* freestanding anatase-phase (I41/amd) TiO2 nanosheet with (100) faces and 8 cation layers, 2×1 supercell, 4 HCl adsorbed on each surface per 72 Å² cell: PBEsol on r2SCAN+rVV10 geometries (remark: not checked against measurements; these methods wrongly put other TiO2 phases below rutile) energy relative to the bulk rutile (P42/mnm) phase and free HCl at 0 K -127.6 meV per cation, energy of the crystal that it was cut from relative to the bulk rutile (P42/mnm) phase -63.4 meV per cation
* polar Pca2₁ Hf0.5Zr0.5O2 containing Er on 6.25% of cation sites together with compensating O-site vacancies on 1.56% of O sites, (111) film, equibiaxial strain +2%, one SQS realization, cell contents Hf15Zr15Er2O63: r2SCAN+rVV10 volume per cation site 34.58 Å³, mean polar displacement of the anions from their fluorite sites 0.249 Å, mean in-plane stress (positive if tensile) 6.4 GPa
* O atom transfer from adsorbed WO2Cl to the Si-terminated (112) surface of tetragonal WSi2, leaving WOCl*: rev-vdW-DF2 (remark: the saddle has no imaginary mode on a rigid slab) W-O distance in the transition state (breaking bond) 2.33 Å, net Bader charge on the adsorbate in the transition state -2.12 e, zero-point correction to the forward barrier -0.03 eV
* isolated slab with 8 metal-atom layers built from bulk P21/c Hf0.5Zr0.5O2 in the (110) orientation, interleaved Hf and Zr planes, both faces modified with 3 NH-for-O replacement(s) each per 38 Å² cell: r2SCAN+rVV10 (remark: not checked against measurements; sensitive to the arrangement of H; the k-mesh can miss a band edge) electron affinity (from the bulk band edge, mean of both faces) 1.08 eV
* the aqueous cleavage of the Si-N bond of Si(NH2)3-NHSi(CH3)3 (a cluster model of SiCN) by F⁻, 3 further explicit waters, etchant at 1 mol/L, associative path: B3LYP-D4/C-PCM (remark: this method missed its lab check; ωB97M-V's Si-N barriers are far below those from measured etch rates) Gibbs energy rise at 25 °C (between the two points that set ωB97M-V's barrier) 93.5 kJ/mol
* MoHCl4 on Mo(110): optB88-vdW//rev-vdW-DF2 (remark: the same calculation in rev-vdW-DF2 missed its lab check; some starts fell apart, so it may be short-lived) formation energy (against Mo(s), HCl(g) and H2(g)) -5.98 eV
* the gas-phase reaction MoOBr3 + NH3 → MoOBr2(NH2) + HBr: CCSD(T)//PBE0-D3(BJ) (remark: not checked against measurements) reaction enthalpy at 298 K 43.1 kJ/mol
* bare TiN(111), ending in Ti, surface Ti atom (bonded to 6 N; 2.3 Å below the surface's top heavy atom; one of 12 alike): r2SCAN on r2SCAN+rVV10 geometries Bader charge of Ti (ground state) 1.77 e, Bader charge of Ti (with the core hole, counting its charge) 1.41 e
* La-substituted wurtzite Al0.75Sc0.25N (8.33% cation-site substitution), (0001) film, equibiaxial strain -3%, one SQS realization, cell contents Al32Sc12La4N48: r2SCAN+rVV10 mean Born effective charge of Al (perpendicular to c) 2.62 e, mean Born effective charge of Al (along c) 2.74 e, mean Born effective charge of La (perpendicular to c) 3.82 e, mean Born effective charge of La (along c) 3.92 e, mean Born effective charge of Sc (perpendicular to c) 3.13 e, mean Born effective charge of Sc (along c) 3.24 e
* amorphous ZrO2 layer between (001)-oriented TiN electrodes with an additional 5.2 oxygen atoms per square nanometre, model's 3 Zr atoms bonded to six O and one N in the amorphous ZrO2 in a stack: PBEsol on r2SCAN geometries (remark: atoms' shifts narrowly missed their lab check; one small model of the interface; the shift's zero is unsure by a few tenths of an eV) mean initial-state Zr 3d binding-energy shift (relative to the mean line 3 to 5.5 Å from the metal in the amorphous ZrO2) 0.22 eV, lowest initial-state Zr 3d binding-energy shift (relative to the mean line 3 to 5.5 Å from the metal in the amorphous ZrO2) 0.17 eV, highest initial-state Zr 3d binding-energy shift (relative to the mean line 3 to 5.5 Å from the metal in the amorphous ZrO2) 0.27 eV
* bare (111) face of copper, reaction Hf(OtBu)4 → C16H35HfO4* + H* (by C-H scission; Hf(OtBu)4 = tetrakis(tert-butoxo)hafnium) at a full inhibitor layer of 3-hexyne (bound by hexyne → C6H9* + ½ H2; 2.7 per nm²), less one molecule per cell,, lateral cell area 1.48 nm², under 10 Pa of gas: transition-state theory on rev-vdW-DF2//r2SCAN+rVV10 (remark: not checked against measurements; assumes that the H is carried off; the inhibitors move aside, over an unknown barrier; with estimated vibrations) log10 of the net rate per site in s⁻¹, ignoring competing reactions (150 °C) -16.0, log10 of the net rate per site in s⁻¹, ignoring competing reactions (250 °C) -14.0, log10 of the net rate per site in s⁻¹, ignoring competing reactions (350 °C) -12.6
* Ta–ligand bond breaking in Ta(N(CH3)2)4* to form Ta(N(CH3)2)3* and N(CH3)2* on the Si-terminated TaSi2(10-12) slab: r2SCAN+rVV10//rev-vdW-DF2 (remark: this method puts whole depositions too far uphill) reaction energy (each species adsorbed separately) -1.87 eV